First-principles data

Q: What does HISS give for rhombohedral zinc metal (Zn) (space group R-3m)?
A: The density of states within about 0.2 eV of the Fermi level is 0.224 states/eV per atom and the mean Fermi velocity is 14.51 10⁵ m/s.

Q: What does r2SCAN+D3(BJ)+SOC give for trigonal AlRhW (space group P3112)?
A: The density of states within about 0.2 eV of the Fermi level is 0.516 states/eV per atom.

Q: What does DFT-HSE06 give for A15 Ti3Ir (space group Pm-3n)?
A: The density of states within about 0.2 eV of the Fermi level is 0.834 states/eV per atom.

Q: What does AM05 give for tetragonal AgTaTiW (space group P4mm) (on the lattice of TiTaWRu)?
A: The density of states within about 0.2 eV of the Fermi level is 0.928 states/eV per atom and the mean Fermi velocity is 3.518 10⁵ m/s.

Q: What does DFT (LDA) give for tetragonal CoPt8 (space group I4/mmm)?
A: The density of states within about 0.2 eV of the Fermi level is 1.489 states/eV per atom, the spin polarisation near the Fermi level is -34.61 % and the largest spin moment on one atom is 2.013 μB.

Q: What does HSE12s+SOC give for orthorhombic C2TaW2 (space group Immm)?
A: The density of states within about 0.2 eV of the Fermi level is 0.239 states/eV per atom.

Q: What does optB88-vdW give for alpha-MoB2 (space group P6/mmm)?
A: The density of states within about 0.2 eV of the Fermi level is 0.517 states/eV per atom and the mean Fermi velocity is 6.111 10⁵ m/s.

Task: estimate the DFT-HSE06 result for orthorhombic GeNbTa (space group Fmmm) (+2% uniaxial strain along [001]).
Answer: density of states within about 0.2 eV of the Fermi level 0.493 states/eV per atom, energy relative to the unstrained cell 5.501 meV/atom and uniaxial stress, positive in tension 5.427 GPa

Task: estimate the DFT-PBEsol result for cubic nickel monosilicide (NiSi) (space group P213) (on the lattice of NiGe) (remark: doubtful: the average over energy may be far from the value at the Fermi level itself, and can even change the other way).
Answer: density of states within about 0.2 eV of the Fermi level 0.402 states/eV per atom

Task: estimate the optB88-vdW result for hexagonal HgPbSeTe (space group P-6m2).
Answer: density of states within about 0.2 eV of the Fermi level 0.125 states/eV per atom

Q: What does HSE03+SOC give for tetragonal P2Pd2Y (space group P4/mmm)?
A: The density of states within about 0.2 eV of the Fermi level is 0.360 states/eV per atom.

Task: estimate the DFT-r2SCAN result for Pd2Cu2Sn (space group I4mm).
Answer: density of states within about 0.2 eV of the Fermi level 0.364 states/eV per atom

Task: estimate the DFT-r2SCAN result for cubic Cu3Nb (space group Pm-3m).
Answer: density of states within about 0.2 eV of the Fermi level 1.646 states/eV per atom and mean Fermi velocity 2.124 10⁵ m/s

Task: estimate the DFT-PBEsol result for Ta3Al2Si4 (space group C2) (on the lattice of Mo3Al2Si4).
Answer: density of states within about 0.2 eV of the Fermi level 0.172 states/eV per atom

Task: estimate the DFT-HSE06 result for tetragonal ordered ZnSe0.25Te0.75 (space group P4/mmm).
Answer: density of states within about 0.2 eV of the Fermi level 0.289 states/eV per atom, shear modulus (Hill average) 28.96 GPa, Young's modulus (Hill average) 74.87 GPa, elastic constant C11 100.1 GPa, elastic constant C12 47.48 GPa and elastic constant C13 41.15 GPa

Task: estimate the revTPSS result for orthorhombic AuHf2Pt (space group Cmmm).
Answer: density of states within about 0.2 eV of the Fermi level 0.889 states/eV per atom and mean Fermi velocity 4.571 10⁵ m/s

Q: What does HISS give for MgRuGa (space group Pmmm) (+2.4% biaxial strain in the (100) plane, other dimensions held)?
A: The density of states within about 0.2 eV of the Fermi level is 0.319 states/eV per atom, the mean Fermi velocity is 7.409 10⁵ m/s, the energy relative to the unstrained cell is 14.91 meV/atom and the mean in-plane stress, positive in tension is 5.270 GPa.

Q: What does WC+SOC give for hexagonal CaCu2Pt3 (space group P6/mmm) (on the lattice of BaPt3Cu2) (remark: doubtful)?
A: The density of states within about 0.2 eV of the Fermi level is 0.651 states/eV per atom.

Task: estimate the BEEF-vdW result for MAX-phase InNZr2 (-0.75% uniaxial strain along [0001]).
Answer: density of states within about 0.2 eV of the Fermi level 0.434 states/eV per atom, energy relative to the unstrained cell 0.531 meV/atom and uniaxial stress, positive in tension -1.199 GPa

Q: What does optB88-vdW give for orthorhombic CN3Nb2Zr2 (space group Cmmm)?
A: The density of states within about 0.2 eV of the Fermi level is 0.346 states/eV per atom.

Q: What does HSE03 give for cubic VW (space group Fd-3m)?
A: The density of states within about 0.2 eV of the Fermi level is 0.834 states/eV per atom.

Task: estimate the DFT-PBEsol result for rhombohedral AlZn3 (space group R-3m) (-3% biaxial strain in the (0001) plane).
Answer: density of states within about 0.2 eV of the Fermi level 0.290 states/eV per atom and mean Fermi velocity 13.74 10⁵ m/s

Task: estimate the DFT-r2SCAN result for orthorhombic AuTiZr (space group Imma) (on the lattice of ZrTiIr).
Answer: density of states within about 0.2 eV of the Fermi level 1.261 states/eV per atom, Drude plasma energy (mean over directions) 3.474 eV and resistivity times mean free path, ρλ (mean over directions) 11.02 10⁻¹⁶ Ω m²

Q: What does SCAN give for CaCuGe (space group P4/nmm)?
A: The density of states within about 0.2 eV of the Fermi level is 0.480 states/eV per atom.

Task: estimate the DFT-r2SCAN result for hexagonal AuBa2Cu (space group P63/mmc) (-1.5% uniaxial strain along [1-100]).
Answer: density of states within about 0.2 eV of the Fermi level 0.658 states/eV per atom, energy relative to the unstrained cell 1.078 meV/atom and uniaxial stress, positive in tension -0.562 GPa

Q: What does optB86b-vdW give for orthorhombic ordered Sn0.25Si0.75 (space group Pmma) (-1% uniaxial strain along [001])?
A: The density of states within about 0.2 eV of the Fermi level is 0.110 states/eV per atom.

Q: What does WC give for orthorhombic PdPtRhZr (space group Pmmm)?
A: The density of states within about 0.2 eV of the Fermi level is 0.775 states/eV per atom and the mean Fermi velocity is 3.313 10⁵ m/s.

Task: estimate the DFT-PBEsol result for cubic GaIr2Ti (space group Fm-3m) (on the lattice of MnIr2Ga).
Answer: density of states within about 0.2 eV of the Fermi level 1.290 states/eV per atom and mean Fermi velocity 1.914 10⁵ m/s

Task: estimate the DFT-HSE06 result for tetragonal InPd6Zr (space group P4/mmm).
Answer: density of states within about 0.2 eV of the Fermi level 0.162 states/eV per atom

Q: What does rSCAN give for tetragonal As2BaPdZn (space group I-4m2)?
A: The density of states within about 0.2 eV of the Fermi level is 0.502 states/eV per atom.

Q: What does TM give for HfZr3O (space group Pm-3m)?
A: The density of states within about 0.2 eV of the Fermi level is 0.743 states/eV per atom.

Q: What does optB86b-vdW give for cubic CoCrFeGa (space group F-43m) (on the lattice of CrFeCoSi) (remark: doubtful)?
A: The density of states within about 0.2 eV of the Fermi level is 0.489 states/eV per atom, the mean Fermi velocity is 1.883 10⁵ m/s, the spin polarisation near the Fermi level is 6.37 % and the largest spin moment on one atom is 2.293 μB.